First-principles data

At the r2SCAN level, monoclinic Pd3Ag2As2 [C2/m, No. 12] shows an absorptive part of the interband relative permittivity at 0.5 eV of 68, an absorptive part of the interband relative permittivity at 0.75 eV of 48, an absorptive part of the interband relative permittivity at 1 eV of 34, an absorptive part of the interband relative permittivity at 1.25 eV of 27, an absorptive part of the interband relative permittivity at 1.5 eV of 23 and an absorptive part of the interband relative permittivity at 2 eV of 14.
According to r2SCAN, Ni2Pt6Al [C2/m] has a mean Ni Bader volume of 10.1 Å³, a mean Pt Bader volume of 17.1 Å³ and a mean Al Bader volume of 4.8 Å³.
According to r2SCAN, orthorhombic SrCaAg3 [Cmcm, No. 63] has a 400–700 nm absorption cross section per volume of a sphere in water in the small-particle limit of 37 μm²/μm³ and a 700–1350 nm absorption cross section per volume of a sphere in water in the small-particle limit of 6.6 μm²/μm³.
According to r²SCAN+rVV10, orthorhombic Rb4Au2SbP [Amm2, No. 38] has a principal EFG component Vzz at the Sb site of -14.2 ×10²¹ V/m², an asymmetry parameter of the electric field gradient at Sb of 0.35, a magnitude of the Sb quadrupole coupling constant of 186 MHz, a highest nuclear quadrupole resonance frequency of antimony of 54.5 MHz, a principal EFG component Vzz at the P site of -3.43 ×10²¹ V/m² and an asymmetry parameter of the electric field gradient at P of 0.09.
According to r²SCAN+rVV10, rhombohedral Y8CuTe4Se3 [R-3m, No. 166] has a bare conduction-electron plasma energy Ep of 2.56 eV, a minimum unscreened plasma energy over polarizations of 2.34 eV, a lowest plasmon frequency of 15.93 eV, a −Re(ε)/Im(ε) at a wavelength of 633 nm of 0.05, a solar energy absorption of an opaque layer of 56 % and a daylight transmission at 10 nm thickness of 63 %.
According to HSE06, rhombohedral TmCd2SbO6 [R3, No. 146] (remark: 4f levels left out) has a calculated Eg^dir of 3.47 eV, a calculated band gap including spin-orbit coupling of 3.46 eV and a calculated direct band gap with SOC of 3.46 eV.
At the r²SCAN shifted to the HSE06 gap level, triclinic Ag2Cu(NO3)4 [P-1, No. 2] shows a n∞ of 1.76, a high-frequency dielectric constant ε∞ of 3.11, an optical constant n at 589 nm of 1.81, a zero-frequency electronic birefringence Δn(0) of 0.074, a birefringence at 589 nm of 0.074 and an Abbe's number of 20.
At the r2SCAN level, Sc2RhPd [P4/mmm] shows a scandium 3d occupation number per atom of 1.8, an occupied Sc 3d band centre relative to EF of -2.69 eV, a rhodium 4d occupation number per atom of 8.4, an occupied Rh 4d band centre relative to EF of -3.04 eV, a palladium 4d occupation number per atom of 9.3 and an occupied Pd 4d band centre relative to EF of -3.75 eV.
According to r²SCAN+U, tetragonal TiVO4 [I41md, No. 109] has an incompressibility of 256 GPa.
At the r2SCAN level, orthorhombic CeOsGeH2 [Cmcm, No. 63] shows a Ce atomic magnetic moment μ(Ce) of 0.77 Bohr magnetons.
At the r2SCAN level, orthorhombic ordered Ba0.75Sr0.125Ca0.125 [Amm2, No. 38] shows a barium 5p occupation number per atom of 6.0 and an occupied Ba 5p band centre relative to EF of -14.60 eV.
According to r²SCAN+rVV10, triclinic C17H16F2O2 [P-1, No. 2] has a mean C Bader volume of 9.9 Å³, a mean H Bader volume of 6.5 Å³, a mean O Bader volume of 16.8 Å³ and a mean F Bader volume of 15.8 Å³.
According to r2SCAN, cubic GdIn3 [Pm-3m, No. 221] has a shortest Gd–In distance of 3.28 Å.
According to r2SCAN, rhombohedral La2AgIrO6 [R-3, No. 148] has a V/N of 13.8 Å3/atom.
At the r²SCAN+U level, orthorhombic Ba3CoRu2O9 [Cmcm, No. 63] shows an oxygen 2p occupation number per atom of 5.1 and a centre of gravity of the occupied O 2p states with respect to the top of the valence band of -3.02 eV.
According to r2SCAN, La3RhZn [C2/m] has a plasma energy of 2.23 eV, a root-mean-square Fermi velocity of 2.75 ×10⁵ m/s, a resistivity–mean free path product (ρλ) of 29.5 ×10⁻¹⁶ Ω m², a minimum plasma frequency of 1.93 eV, a Drude plasma energy (maximum over directions) of 2.62 eV and a ρ × λ (best axis) of 22.0 ×10⁻¹⁶ Ω m².
At the r2SCAN level, rhombohedral ScCoNi2Ga4 [R-3m, No. 166] shows a real relative permittivity (n² − k²) at 633 nm of -1.3 and an imaginary permittivity ε″ at 633 nm of 15.
At the r2SCAN level, YMg2Pd9 [P4/mmm] shows a V/N of 15.9 Å3/atom.
At the r2SCAN level, orthorhombic Ni3Pt2Cu3 [Pmmm, No. 47] shows a mean Ni Bader volume of 10.6 Å³, a mean Pt Bader volume of 17.2 Å³ and a mean Cu Bader volume of 10.4 Å³.
According to r2SCAN, SrIn6Sn2 [P-3m1] has a shortest In–Sn distance of 2.99 Å, a closest In–In contact distance of 3.00 Å and a shortest Sr–In distance of 3.45 Å.
At the r2SCAN level, monoclinic La8CuSi2 [C2/m, No. 12] shows a C46 of 0.8 GPa.
At the r2SCAN level, cubic Zr3Ga [Pm-3n, No. 223] shows a C11 of 191 GPa, a C12 of 61.6 GPa and a C44 of 48.0 GPa.
At the r2SCAN level, Zr3Au4Ga2 [C2/m] shows a Fermi-level density of states of 0.41 per eV per atom.
According to r²SCAN+rVV10, Zn4MnTe4Se [I-4] has a shortest Zn–Se distance of 2.47 Å, a shortest Zn–Te distance of 2.63 Å and a shortest Mn–Te distance of 2.70 Å.
According to HSE06, orthorhombic Tb4N2Te3 [Pnna, No. 52] (remark: 4f levels left out) has a calculated band gap Eg of 2.13 eV.
At the r2SCAN level, Tl3SrZn2F9 [P-3m1] shows a thallium 6s occupation number per atom of 1.9, a centre of gravity of the occupied Tl 6s states with respect to the top of the valence band of -2.06 eV, a thallium 6p occupation number per atom of 0.5, a centre of gravity of the occupied Tl 6p states with respect to the top of the valence band of -2.86 eV, a zinc 3d occupation number per atom of 10 and a centre of gravity of the occupied Zn 3d states with respect to the top of the valence band of -3.31 eV.
According to r²SCAN+rVV10, SrCaMgBi2 [Cmc21] has an E_form of -0.96 eV per atom.
At the r2SCAN level, TiRh6Zn5 [Cmmm] shows a C44 of 106 GPa, a C55 of 104 GPa and a C66 of 57.1 GPa.
At the r2SCAN level, tetragonal La2TiIr4Ga3 [P-4m2, No. 115] shows an absorptive part of the interband relative permittivity at 0.5 eV of 54, an absorptive part of the interband relative permittivity at 0.75 eV of 43, an absorptive part of the interband relative permittivity at 1 eV of 22, an absorptive part of the interband relative permittivity at 1.25 eV of 31, an absorptive part of the interband relative permittivity at 1.5 eV of 26 and an absorptive part of the interband relative permittivity at 2 eV of 18.
According to r²SCAN+rVV10, monoclinic C6H4AgNO2 [P21/c, No. 14] has a B/G of 2.86, a longitudinal sound velocity vL of 4.00 km/s, a transverse speed of sound of 1.95 km/s, a mean sound speed of 2.19 km/s, a θD of 303 K and an amorphous limit of the lattice thermal conductivity of 0.95 W/m-K.
According to r2SCAN, monoclinic La2TeO5 [P21/c, No. 14] has a C11 of 146 GPa, a C12 of 80.1 GPa, a C13 of 68.4 GPa, a C22 of 159 GPa, a C23 of 68.1 GPa and a C33 of 167 GPa.
At the r2SCAN level, tetragonal Y2MgIr4Ga3 [P-4m2, No. 115] shows a C11 of 179 GPa, a C12 of 95.7 GPa, a C13 of 136 GPa, a C33 of 184 GPa, a C44 of 18.6 GPa and a C66 of 49.2 GPa.